- an isolated pair of neutral B and Br atoms, lowest electronic state found, relative to the separate atoms: scalar-relativistic r²SCAN (remark: not checked against measurements) pair interaction energy at an interatomic distance of 0.125 Å 8360.1 eV, pair interaction energy at an interatomic distance of 0.15 Å 6031.5 eV, pair interaction energy at an interatomic distance of 0.2 Å 3448.3 eV, pair interaction energy at an interatomic distance of 0.25 Å 2184.2 eV, pair interaction energy at an interatomic distance of 0.3 Å 1494.7 eV, pair interaction energy at an interatomic distance of 0.35 Å 1060.8 eV
- α-quartz SiO₂, Cᵢ center, charge 0, C1 symmetry, local vibrational mode: the highest of 2, mainly a stretch of O-C: DFT (r2SCAN) (remark: its lab check passed, but had no case like this) harmonic isotope shift ν(¹³C) − ν(¹²C) for substitution of the defect C atom -36.1 cm^-1, change in harmonic vibrational frequency on ¹⁸O labelling of one ¹⁶O lying 1.23 Å from the C of the defect -40.4 cm^-1
- Ag–Pt pair (neutral atoms, isolated), lowest-energy state found, with respect to the isolated atoms: scalar-relativistic LDA (remark: not checked against measurements) pair interaction energy at an interatomic distance of 0.4 Å 8123.9 eV, pair interaction energy at an interatomic distance of 0.45 Å 5635.1 eV, pair interaction energy at an interatomic distance of 0.5 Å 4026.1 eV, pair interaction energy at an interatomic distance of 0.6 Å 2205.0 eV, pair interaction energy at an interatomic distance of 0.7 Å 1262.8 eV, pair interaction energy at an interatomic distance of 0.8 Å 736.4 eV
- amorphous InZnO_x (In/Zn = 1/2), In atom (bonded to 5 O at 2.06 to 2.19 Å), non-defective cell, melt-quench realization 2: HSE06 on r²SCAN geometries (remark: such values missed their lab check, which had only other elements; a learned potential made the glass) indium-115 quadrupolar coupling C_Q 139 MHz
- HBr adsorbed on the Al-terminated Al₃Ti(110) surface: optB88-vdW//rev-vdW-DF2 (remark: the same calculation in rev-vdW-DF2 missed its lab check on binding energies) adsorption Gibbs free energy ΔG_ads(T, p) at T = 200 °C and p = 10 Pa, harmonic approximation 0.68 eV, adsorption Gibbs free energy ΔG_ads(T, p) at T = 300 °C and p = 10 Pa, harmonic approximation 0.88 eV, adsorption Gibbs free energy ΔG_ads(T, p) at T = 400 °C and p = 10 Pa, harmonic approximation 1.08 eV
- amorphous GaZnO_x (Ga/Zn = 2/1), Ga atom (neighbours O at 1.79, 1.89, 1.89 and 1.89 Å; nearest metal Ga at 2.84 Å; 4.25 Å from the defect) at an O vacancy (charge +1; the missing O was bonded to 3 Ga; nearest metals Ga at 1.8 Å, Ga at 1.9 Å, Ga at 2.7 Å, Ga at 3.4 Å and Zn at 3.4 Å): HSE06 on r²SCAN geometries (remark: not checked against measurements; a learned potential made the glass; this method's Ga and In couplings were 30 to 70% too small in two measured radicals; the isotropic part lacks core polarization; this form is never the stable one in HSE06) isotropic average Tr(A)/3 of the ⁶⁹Ga hyperfine tensor 81.0 MHz, ⁶⁹Ga principal HFCC (smallest in magnitude) 78.0 MHz, ⁶⁹Ga hyperfine principal value (intermediate in magnitude) 79.0 MHz, largest-magnitude principal value of the ⁶⁹Ga hyperfine tensor 87.0 MHz
- threefold-coordinated Ga atom with one dangling bond and three As neighbours, near the interface between Al₂O₃ and In₀.₅Ga₀.₅As(110), In₀.₅Ga₀.₅As side of interface 2, the lower (110) face of In₀.₅Ga₀.₅As against Al₂O₃, 0.8 Å in: hybrid DFT (HSE06) (remark: one site in one model; one charge is only metastable; this method failed its lab check on Si and SiC) ε(0/-1) − E_VBM, a-Al₂O₃ 4.52 eV, E_C − E_t (0/-1, a-Al₂O₃) 0.92 eV
- Chevrel phase LiMo6Se8 (space group R-3), r2SCAN structure: r²SCAN + SOC mean Fermi velocity v_F 1.58 ×10⁵ m/s
- the gas-phase dissociative electron attachment e⁻ + SiMe(NHMe) → SiMe + NHMe⁻: r²SCAN-D4//ωB97X-D3(BJ) (remark: not checked against measurements) 0 K thermochemical threshold energy 3.83 eV
- a shorted capacitor of wurtzite AlN (0001) between Ti-ended TiN(111) electrodes, 8 cation planes thick, rock-salt TiN strained to fit the film, abrupt single-domain model, planes counted from the interface that the polarization points away from: r²SCAN+rVV10 (remark: not checked against measurements) g(E_F) for cation layer 1 0.026 per eV per cation, g(E_F) for cation layer 2 0.0015 per eV per cation, g(E_F) for cation layer 3 0.00022 per eV per cation, g(E_F) for cation layer 4 2.3e-05 per eV per cation, g(E_F) for cation layer 5 2.6e-05 per eV per cation, g(E_F) for cation layer 6 0.00015 per eV per cation
- isolated slab with 4 metal-atom layers built from bulk ferroelectric Pca21 Hf₀.₅Zr₀.₅O₂ in the (100) orientation, polar axis along c, alternating Hf and Zr planes, clean surfaces: PBEsol on r²SCAN+rVV10 geometries (remark: not checked against measurements; it may have no barrier to the lower form; only metastable) E_surf (mean of both faces) 1.5 J/m2, E_rel (reference: bulk monoclinic P21/c) 655.1 meV per cation, E_vac at the face with positive polarisation charge referenced to E_vac at the face with negative polarisation charge -0.05 eV
- reaction Ru(CH2CHCHCH2)(PhEt)* → Ru(cyclo[C(CHCH3)CHCHCHCHCH])(CH2CHCHCH2)* + H* on Ru(0001) precovered with 1.3 PhEt per nm², 1.59 nm² cell, PhEt: ethylbenzene: rev-vdW-DF2 stretched C-H bond length in the TS geometry (bond breaking) 1.46 Å, abs(ν_imag) at the TS, rigid slab 875 cm^-1, total net Bader charge of the adsorbed species in the TS geometry -0.68 e, ZPE correction to E_a,fwd -0.15 eV
- a free-standing (010) film of 4 cation layers cut from non-polar orthorhombic (Pbcn) ZrO2, indexed on a 5.0 × 5.6 × 5.2 Å cell, bare: r²SCAN+rVV10 (remark: this method missed its lab check; the Pbcn crystal isn't quite a minimum; it may have no barrier to the lower form; only metastable) cation interlayer relaxation Δd_1,2 vs. bulk (counted from the surface inward, top and bottom averaged) 0.8 %, cation interlayer relaxation Δd_2,3 vs. bulk (counted from the surface inward, top and bottom averaged) 0.3 %
- Ti(NH₂)F on the mixed nitrogen/titanium-terminated TiN (100) surface: rev-vdW-DF2 total net Bader charge summed over the adsorbate atoms -0.11 e, change in work function due to adsorption of one adsorbate per 1.07 nm² 0.02 eV, upper end of the adsorbate's harmonic vibrational spectrum 3435 cm^-1
- bare (110) face of NiAl, F atom (bonded to Al of the surface) of reacted CF3 (split into CF2 (on Ni) and F (on Al)), 1.08 nm⁻² coverage: r²SCAN ΔSCF on r²SCAN+rVV10 geometries (remark: its lab check passed, but had no case like this; other products may be lower) F 1s XPS peak position on a Fermi-referenced binding-energy scale calibrated with one measured line 683.43 eV
- aqueous-phase scission of the Si-C linkage by OH⁻ in the SiF₃-CH₃ cluster representing an organosilicate low-κ dielectric, associative pathway, 4 additional explicit waters, etchant concentration 1 mol/L: ωB97M-V/C-PCM//B3LYP-D4 (remark: this method missed its lab check; the change with temperature is unreliable) log10 of the per-bond transition state theory rate in s⁻¹ at 80 °C in 1 M etchant -7.4